At the PET-OMat-S (machine-learned potential) level, SrLi2SiTe4 (I222) shows a shear modulus (VRH average) of 11.38 GPa, a Young's modulus (Voigt–Reuss–Hill average) of 29.94 GPa, a νH of 0.315, a polycrystalline longitudinal sound velocity of 3.117 km s⁻¹, a transverse acoustic velocity vT in polycrystalline form of 1.619 km s⁻¹ and a Debye temperature (elastic) of 172.5 K. At the PET-OMAD-S (machine-learned potential) level, IrPdCuGa (F-43m) shows a shear modulus (VRH average) of 58.58 GPa, a Young's modulus (Voigt–Reuss–Hill average) of 159.9 GPa, a single-crystal elastic constant C11 of 226.1 GPa, a single-crystal elastic constant C12 of 181.7 GPa, a single-crystal elastic constant C44 of 109.6 GPa and a νH of 0.364. According to MACE-MPA-0 (machine-learned potential), Zn2HgSTe2 (Imm2) has a shear modulus (VRH average) of 18.08 GPa, a Young's modulus (Voigt–Reuss–Hill average) of 47.82 GPa, a νH of 0.323, a polycrystalline longitudinal sound velocity of 3.403 km s⁻¹, a transverse acoustic velocity vT in polycrystalline form of 1.741 km s⁻¹ and a Debye temperature (elastic) of 189.6 K. At the PET-MAD-S 1.6 (machine-learned potential) level, SnPb2S2I2 (C2/m) shows a shear modulus (VRH average) of 9.27 GPa, a Young's modulus (Voigt–Reuss–Hill average) of 24.08 GPa, a highest zone-center phonon frequency of the computed cell of 213.2 cm^-1, a ΔH_mix relative to Pb3S2I2 (C2/m) and Sn3S2I2 (C2/m) of 11.14 meV atom⁻¹, a νH of 0.298 and a polycrystalline longitudinal sound velocity of 2.358 km s⁻¹. According to PET-OMAD-S (machine-learned potential), α-CdSO4 (Pmn21) (under an applied pressure of 4 GPa) has a shear modulus (VRH average) of 28.92 GPa, a Young's modulus (Voigt–Reuss–Hill average) of 78.44 GPa, a νH of 0.356, a polycrystalline longitudinal sound velocity of 5.106 km s⁻¹, a transverse acoustic velocity vT in polycrystalline form of 2.414 km s⁻¹ and a Debye temperature (elastic) of 357.0 K. According to MACE-MPA-0 (machine-learned potential), VTiCN (P4/nmm) has a shear modulus (VRH average) of 152.1 GPa, a Young's modulus (Voigt–Reuss–Hill average) of 367.0 GPa, a single-crystal elastic constant C11 of 557.7 GPa, a single-crystal elastic constant C12 of 243.4 GPa, a single-crystal elastic constant C13 of 87.75 GPa and a single-crystal elastic constant C33 of 211.6 GPa. According to PET-OMAD-S+D3(BJ) (machine-learned potential), Na2AgBi (Cmcm) has a shear modulus (VRH average) of 17.36 GPa, a Young's modulus (Voigt–Reuss–Hill average) of 43.55 GPa, a νH of 0.254, a polycrystalline longitudinal sound velocity of 2.934 km s⁻¹, a transverse acoustic velocity vT in polycrystalline form of 1.684 km s⁻¹ and a Debye temperature (elastic) of 191.5 K. At the DFT-PBEsol level, HgHfF6 (Fm-3m) shows a shear modulus (VRH average) of 14.71 GPa, a Young's modulus (Voigt–Reuss–Hill average) of 41.32 GPa, a single-crystal elastic constant C11 of 136.5 GPa, a single-crystal elastic constant C12 of 40.23 GPa and a single-crystal elastic constant C44 of 4.69 GPa. According to DFT-PBEsol, NaSnSb (R3m) has a shear modulus (VRH average) of 12.82 GPa, a Young's modulus (Voigt–Reuss–Hill average) of 32.81 GPa, a single-crystal elastic constant C11 of 52.96 GPa, a single-crystal elastic constant C12 of 16.50 GPa, a single-crystal elastic constant C13 of 16.69 GPa and a single-crystal elastic constant C33 of 28.05 GPa. According to DFT-PBEsol, CrAlF6 (R-3) has a shear modulus (VRH average) of 50.93 GPa, a Young's modulus (Voigt–Reuss–Hill average) of 105.9 GPa, a single-crystal elastic constant C11 of 93.31 GPa, a single-crystal elastic constant C12 of -27.89 GPa, a single-crystal elastic constant C13 of 32.19 GPa and a single-crystal elastic constant C33 of 136.5 GPa. According to MACE-MPA-0 (machine-learned potential), CsLaTe2O8 (P-3m1) has a shear modulus (VRH average) of 11.20 GPa, a Young's modulus (Voigt–Reuss–Hill average) of 27.52 GPa, a single-crystal elastic constant C11 of 44.83 GPa, a single-crystal elastic constant C12 of 22.78 GPa, a single-crystal elastic constant C13 of 5.95 GPa and a single-crystal elastic constant C33 of 17.72 GPa. According to DFT-PBEsol, Sr2Nb2O7 (C2/m) has a shear modulus (VRH average) of 23.43 GPa, a Young's modulus (Voigt–Reuss–Hill average) of 64.28 GPa, a νH of 0.371, a polycrystalline longitudinal sound velocity of 5.309 km s⁻¹, a transverse acoustic velocity vT in polycrystalline form of 2.400 km s⁻¹ and a Debye temperature (elastic) of 310.0 K. At the PET-OMAD-S (machine-learned potential) level, MgPb3Sn2S6 (P3m1) shows a shear modulus (VRH average) of 28.08 GPa, a Young's modulus (Voigt–Reuss–Hill average) of 72.57 GPa, a single-crystal elastic constant C11 of 87.48 GPa, a single-crystal elastic constant C12 of 34.78 GPa, a single-crystal elastic constant C13 of 47.90 GPa and a single-crystal elastic constant C33 of 90.05 GPa. At the MACE-MPA-0 (machine-learned potential) level, LaN2 (I4/mmm) (remark: doubtful: the cell is unstable against strain in DFT) shows a shear modulus (VRH average) of 43.52 GPa, a Young's modulus (Voigt–Reuss–Hill average) of 114.7 GPa, a single-crystal elastic constant C11 of 151.8 GPa, a single-crystal elastic constant C12 of 63.45 GPa, a single-crystal elastic constant C13 of 65.66 GPa and a single-crystal elastic constant C33 of 290.6 GPa. According to PET-OMat-S (machine-learned potential), AgCuGa (Cc) has a shear modulus (VRH average) of 13.78 GPa, a Young's modulus (Voigt–Reuss–Hill average) of 39.35 GPa, a νH of 0.428, a polycrystalline longitudinal sound velocity of 3.537 km s⁻¹, a transverse acoustic velocity vT in polycrystalline form of 1.254 km s⁻¹ and a Debye temperature (elastic) of 171.2 K. According to PBEsol+SOC, RbLi2Bi (Pmmn) has a shear modulus (VRH average) of 9.47 GPa, a Young's modulus (Voigt–Reuss–Hill average) of 23.42 GPa, a νH of 0.237, a polycrystalline longitudinal sound velocity of 2.559 km s⁻¹, a transverse acoustic velocity vT in polycrystalline form of 1.503 km s⁻¹ and a Debye temperature (elastic) of 158.7 K.